Simulation summary

Formula, Space group, System, Theory, Remark, Result
CsBiNb2O7, "P4/mmm, tetragonal", -, PBE, -, cell volume per atom 16.1 Å^3/atom
InGaO3, "R-3, rhombohedral", (0001) in-plane biaxial strain of -0.8%, PBEsol, -, ε⊥ (normal to the (0001) plane) 0.727 %
PbO, "P4_2/mmc, tetragonal", -, PBE, -, elastic stiffness c11 85.03 GPa; elastic stiffness c12 22.74 GPa; elastic stiffness c13 48.44 GPa; elastic stiffness c33 152.3 GPa; elastic stiffness c44 14.11 GPa
Ba2VRuO6, "P4/mmm, tetragonal", -, PET-OMat-S (machine-learned potential), -, wavenumber of the lowest-lying optical phonon at the Brillouin zone centre (negative if imaginary) 101.3 cm-1
Mg2H2SnO5, "Imm2, orthorhombic", -, PBE+D3(BJ), doubtful: it includes the strain energy of another functional's geometry, E_f -1.80 eV atom⁻¹
VNiSi4, "R-3m, rhombohedral", -, PBEsol, -, DOS within ~0.2 eV of EF 0.557 states/eV per atom
CaAl2HfO6, "Imm2, orthorhombic", uniaxially strained by -1.2% along [100], PBEsol, -, longest Hf–neighbour distance in the first coordination sphere 2.100 angstrom; average transverse strain 0.244 %
Li2TaNbO6, "R-3, rhombohedral", uniaxially strained by +1.5% along [11-20], PBE, -, unit cell dimension a 5.224 angstrom; lattice parameter c 13.79 angstrom; density ρ 5.820 g cm⁻³; mean nearest-neighbour distance 2.000 angstrom; minimum first-shell distance around Nb 1.992 angstrom; longest Nb–neighbour distance in the first coordination sphere 2.004 angstrom